{"compound": "ZB GaAs", "system": "Cr-on-Ga substitution (CrGa), charge 0, spin 3/2, about C3v symmetry, nucleus: As with 4 Ga at 2.45 Å, 6.14 Å from the atom with the most spin, mean of 3 alike", "method": "PBEsol on HSE06 geometries", "remark": "the isotropic part lacks core polarization; in a test radical the isotropic part was over 25% off the all-electron value", "isotropic hyperfine coupling to arsenic-75 [MHz]": 12.7, "⁷⁵As anisotropic hyperfine constant b (A∥ = a + 2b) [MHz]": 0.39}
{"compound": "wurtzite GaN", "space_group": "P6_3mc, no. 186", "system": "complex formed by a Be-on-Ga substitution and an As-on-N substitution (BeGa–AsN), charge 0, spin 1/2, about Cs symmetry, nucleus: As with 1 Be at 2.28 Å and 3 Ga at 2.29 to 2.30 Å, part of the defect and with the most spin", "method": "PBEsol on HSE06 geometries", "remark": "the isotropic part lacks core polarization; in a test radical the isotropic part was over 25% off the all-electron value", "isotropic hyperfine coupling to arsenic-75 [MHz]": 175, "⁷⁵As anisotropic hyperfine constant b (A∥ = a + 2b) [MHz]": 161}
{"compound": "4H-SiC", "space_group": "P63mc", "system": "As on Si's site next to F on C's site, 4H polytype, charge +1, spin 1/2, on the hexagonal site of Si and the quasi-cubic site of C, about C1 symmetry, nucleus: As with 3 C at 1.96 to 2.00 Å, part of the defect, 3.16 Å from the atom with the most spin", "method": "DFT-HSE06", "remark": "the isotropic part lacks core polarization; in a test radical the isotropic part was over 25% off the all-electron value", "isotropic hyperfine coupling to arsenic-75 [MHz]": 794, "⁷⁵As anisotropic hyperfine constant b (A∥ = a + 2b) [MHz]": 22.8}
{"compound": "α-quartz SiO2", "space_group": "P3221", "system": "As on Si's site next to Sn on Si's site, charge 0, spin 1/2, about C1 symmetry, nucleus: As with 4 O at 1.74 to 1.83 Å, part of the defect and with the most spin", "method": "r²SCAN on HSE06 geometries", "remark": "this charge is never the stable one; the isotropic part lacks core polarization; in a test radical the isotropic part was over 25% off the all-electron value", "isotropic hyperfine coupling to arsenic-75 [MHz]": 4020, "⁷⁵As anisotropic hyperfine constant b (A∥ = a + 2b) [MHz]": 93.8}